First-principles data

formula  space group  case  method  remark  net magnetic moment μ [Bohr magnetons per atom]  experiment
orthorhombic BaMnF₄ (barium manganese fluoride)  No. 36  (010) face, 22.6 Å thick film  r2SCAN+rVV10  not the ground state  0.83  -
VH4O2Cl2  C2/m  -  DD-r2SCANH  not the ground state  0.33  -
oP10-chromium tetraboride  -  (001) face, 7.1 Å thick film  BEEF-vdW  -  0.11  -
Ti2Co  I4/mmm  (001) surface, 9.5 Å film  BEEF-vdW  -  0.17  -
TiVO4  P21/m  (010) surface, 3.7 Å film  r2SCAN  -  0.17  -
tetragonal Co₄Ni  No. 87  (110) face, 11.6 Å thick film  PBEsol  -  1.47  -
trigonal RbLiRhF₆  No. 149  (11-20) face, 5.3 Å thick film  PBEsol  -  0.11  -
monoclinic NiFe  No. 10  -  HSEsol  -  1.85  Fe0.5Ni0.5 (alloy, Fm-3m): saturation moment per atom = 1.56 μB (single crystal, 300 K, disordered, volume magnetization)
tetragonal Y₂FeAl₅Ga  No. 107  -  r2SCAN  doubtful  0.22  -
tetragonal ordered Hf₀.₈Zr₀.₂Co  No. 123  (110) face, 6.6 Å thick film  HSE06  doubtful  0.33  -
monoclinic Li₂UBr₆  No. 12  (110) face, 11.3 Å thick film  N12  -  0.22  -
hexagonal Sc₂FeCo₃  No. 194  -  PBEsol+SOC  -  0.66  -